Simulation summary

HSE03 run on γ-Co₂SiO₄ finished: maximum spin magnetic moment on a single atom = 2.666 Bohr magnetons; vs observed: Co2SiO4 (olivine, Pnma): ordered moment = 3.86 μB (single crystal, for Co, 2.5 K, Co1 site (0,0,0), total moment, single-crystal neutron diffraction)
PW91 run on Hf3TiO8 [Fmm2], La substituting for Hf (8-fold site), 1 in 6 finished: maximum spin magnetic moment on a single atom = 0.231 Bohr magnetons